First-principles data

Compound  Symmetry  Case  Theory  Remark  Result
ZrCl4 (zirconium(IV) chloride)  #13  mobile holes (h⁺)  r2SCAN+SOC  -  Seebeck coefficient at 900 K (doping 1e+18 per cm³) 823 μV/K; Seebeck coefficient at 900 K (doping 1e+19 per cm³) 625 μV/K; Seebeck coefficient at 900 K (doping 1e+20 per cm³) 427 μV/K; Seebeck coefficient at 900 K (doping 1e+21 per cm³) 230 μV/K
KMgPO4·H2O  Pmn21  holes  HSE06+SOC  The holes are so heavy that they may hop rather than move in bands, which the calculation assumes  Seebeck coefficient at 900 K (doping 1e+18 per cm³) 938 μV/K; Seebeck coefficient at 900 K (doping 1e+19 per cm³) 740 μV/K; Seebeck coefficient at 900 K (doping 1e+20 per cm³) 542 μV/K; Seebeck coefficient at 900 K (doping 1e+21 per cm³) 343 μV/K
RhBO3  #167  mobile holes (h⁺)  HSE06+SOC  -  Seebeck coefficient at 900 K (doping 1e+18 per cm³) 890 μV/K; Seebeck coefficient at 900 K (doping 1e+19 per cm³) 691 μV/K; Seebeck coefficient at 900 K (doping 1e+20 per cm³) 493 μV/K; Seebeck coefficient at 900 K (doping 1e+21 per cm³) 295 μV/K
Bi2CuScS5  #36  mobile holes (h⁺)  r2SCAN+SOC  The undoped crystal's own electrons and holes change the coefficient by 10 μV/K or more up to 10¹⁸ per cm³ at 600 K and up to 10¹⁹ at 900 K, and the second set's often at heavier doping and lower temperature too. Those values, of which some even have their sign reversed, hang on the gap, and on giving electrons and holes the same relaxation time. r2SCAN usually makes a gap too narrow. HSE06 gives these bands a gap of 1.32 eV  Seebeck coefficient at 900 K (doping 1e+18 per cm³) -37 μV/K; Seebeck coefficient at 900 K (doping 1e+19 per cm³) 407 μV/K; Seebeck coefficient at 900 K (doping 1e+20 per cm³) 311 μV/K; Seebeck coefficient at 900 K (doping 1e+21 per cm³) 146 μV/K
β-cryolite (trisodium hexafluoroaluminate)  #71  mobile holes (h⁺)  r2SCAN+SOC  -  Seebeck coefficient at 900 K (doping 1e+18 per cm³) 899 μV/K; Seebeck coefficient at 900 K (doping 1e+19 per cm³) 701 μV/K; Seebeck coefficient at 900 K (doping 1e+20 per cm³) 502 μV/K; Seebeck coefficient at 900 K (doping 1e+21 per cm³) 304 μV/K
CuAuSe4  P21/m  electrons  HSE06+SOC  -  Seebeck coefficient at 900 K (doping 1e+18 per cm³) -169 μV/K; Seebeck coefficient at 900 K (doping 1e+19 per cm³) -311 μV/K; Seebeck coefficient at 900 K (doping 1e+20 per cm³) -167 μV/K; Seebeck coefficient at 900 K (doping 1e+21 per cm³) -76 μV/K
LaCuOTe (lanthanum copper oxytelluride)  #129  mobile holes (h⁺)  r2SCAN+SOC  -  Seebeck coefficient at 900 K (doping 1e+18 per cm³) 625 μV/K; Seebeck coefficient at 900 K (doping 1e+19 per cm³) 429 μV/K; Seebeck coefficient at 900 K (doping 1e+20 per cm³) 243 μV/K; Seebeck coefficient at 900 K (doping 1e+21 per cm³) 104 μV/K
RbTlO2  #166  mobile holes (h⁺)  r2SCAN+SOC  The undoped crystal's own electrons and holes change the coefficient by 10 μV/K or more up to 10¹⁸ per cm³ at 900 K, and the second set's often at heavier doping and lower temperature too. Those values hang on the gap, and on giving electrons and holes the same relaxation time. r2SCAN usually makes a gap too narrow. HSE06 gives these bands a gap of 2.02 eV  Seebeck coefficient at 900 K (doping 1e+18 per cm³) 766 μV/K; Seebeck coefficient at 900 K (doping 1e+19 per cm³) 710 μV/K; Seebeck coefficient at 900 K (doping 1e+20 per cm³) 514 μV/K; Seebeck coefficient at 900 K (doping 1e+21 per cm³) 317 μV/K
InO(OH) (indium oxyhydroxide)  #31  mobile holes (h⁺)  HSE06+SOC  -  Seebeck coefficient at 900 K (doping 1e+18 per cm³) 902 μV/K; Seebeck coefficient at 900 K (doping 1e+19 per cm³) 704 μV/K; Seebeck coefficient at 900 K (doping 1e+20 per cm³) 506 μV/K; Seebeck coefficient at 900 K (doping 1e+21 per cm³) 312 μV/K
SrIn2P2  #194  negative charge carriers (e⁻)  HSE06+SOC  -  Seebeck coefficient at 900 K (doping 1e+18 per cm³) -594 μV/K; Seebeck coefficient at 900 K (doping 1e+19 per cm³) -411 μV/K; Seebeck coefficient at 900 K (doping 1e+20 per cm³) -268 μV/K; Seebeck coefficient at 900 K (doping 1e+21 per cm³) -128 μV/K
Cs2BeF4 (cesium tetrafluoroberyllate)  #62  negative charge carriers (e⁻)  r2SCAN+SOC  -  Seebeck coefficient at 900 K (doping 1e+18 per cm³) -537 μV/K; Seebeck coefficient at 900 K (doping 1e+19 per cm³) -340 μV/K; Seebeck coefficient at 900 K (doping 1e+20 per cm³) -158 μV/K
Tl2AlF5  #63  mobile holes (h⁺)  HSE06+SOC  -  Seebeck coefficient at 900 K (doping 1e+18 per cm³) 689 μV/K; Seebeck coefficient at 900 K (doping 1e+19 per cm³) 491 μV/K; Seebeck coefficient at 900 K (doping 1e+20 per cm³) 297 μV/K; Seebeck coefficient at 900 K (doping 1e+21 per cm³) 127 μV/K
AgC3N2H6S  P-1  electrons  HSE06+SOC  -  Seebeck coefficient at 900 K (doping 1e+18 per cm³) -668 μV/K; Seebeck coefficient at 900 K (doping 1e+19 per cm³) -470 μV/K; Seebeck coefficient at 900 K (doping 1e+20 per cm³) -274 μV/K; Seebeck coefficient at 900 K (doping 1e+21 per cm³) -96 μV/K
antifluorite disodium oxide  -  negative charge carriers (e⁻)  HSE06+SOC  -  Seebeck coefficient at 900 K (doping 1e+18 per cm³) -511 μV/K; Seebeck coefficient at 900 K (doping 1e+19 per cm³) -315 μV/K; Seebeck coefficient at 900 K (doping 1e+20 per cm³) -138 μV/K
Bi2TeS5  #63  negative charge carriers (e⁻)  HSE06+SOC  -  Seebeck coefficient at 900 K (doping 1e+18 per cm³) -274 μV/K; Seebeck coefficient at 900 K (doping 1e+19 per cm³) -332 μV/K; Seebeck coefficient at 900 K (doping 1e+20 per cm³) -179 μV/K; Seebeck coefficient at 900 K (doping 1e+21 per cm³) -28 μV/K
cristobalite-like boron phosphate  -  mobile holes (h⁺)  r2SCAN+SOC  -  Seebeck coefficient at 900 K (doping 1e+18 per cm³) 922 μV/K; Seebeck coefficient at 900 K (doping 1e+19 per cm³) 724 μV/K; Seebeck coefficient at 900 K (doping 1e+20 per cm³) 526 μV/K; Seebeck coefficient at 900 K (doping 1e+21 per cm³) 327 μV/K